Hf$_{6}$CuAg$_{5}$ (Cmm2)
functional: PET-MAD-S 1.6 (machine-learned potential)
bulk modulus: 116 GPa

SrGaB$_{2}$S$_{5}$O (P1)
functional: PBEsol
bulk modulus: 49 GPa

LaGeNO$_{2}$ (Imma)
functional: PBEsol
bulk modulus: 188 GPa

HfTaMo$_{2}$ (P4/mmm)
functional: PBEsol
bulk modulus: 200 GPa

Ag$_{2}$CdThTe$_{4}$ (P2/m)
functional: PBEsol
bulk modulus: 53 GPa

V$_{2}$MoCr (Fm$\bar{3}$m)
functional: PET-OMAD-S (machine-learned potential)
bulk modulus: 212 GPa

CaMg$_{3}$ (P6$_{3}$/mmc)
functional: r²SCAN
bulk modulus: 32 GPa

Ru3AgNi2 (P3m1)
functional: HSE06
remark: doubtful
bulk modulus: 198 GPa

Hf2NbIrO8 (Cmm2)
functional: PET-MAD-S 1.6 (machine-learned potential)
bulk modulus: 222 GPa

In$_{2}$AlNSb$_{2}$ (P3m1)
functional: PBEsol
bulk modulus: 55 GPa

Zr$_{3}$S$_{2}$Se$_{4}$ (R3)
functional: PET-OMat-S+D3(BJ) (machine-learned potential)
bulk modulus: 40 GPa

CsKPdC$_{2}$ (P3m1)
functional: LDA
bulk modulus: 40 GPa

La$_{2}$Pt$_{2}$Mg (Immm)
functional: PBEsol
bulk modulus: 88 GPa

LuInGa$_{2}$N$_{4}$ (I$\bar{4}$)
functional: PET-MAD-S 1.6 (machine-learned potential)
bulk modulus: 156 GPa

TiRh$_{4}$Zn$_{2}$Ga (P4/mmm)
functional: PBEsol
bulk modulus: 214 GPa

Ba$_{2}$Zn$_{2}$SiPb (P$\bar{6}$m2)
functional: PBEsol
bulk modulus: 42 GPa